First-principles data

Formula	Case	Theory	Remark	Transition level above valence band of amorphous ZrO2 (0/-1) [eV]
an O vacancy near the interface of amorphous ZrO2 on amorphous Al2O3	2.0 Å into the amorphous ZrO2 from interface 1, at a site bonded to 3 Zr	r2SCAN meta-GGA	one site in one model; the glass itself may hold the carrier; not converged with the cell's size; the same calculation in HSE06 missed its lab check	3.69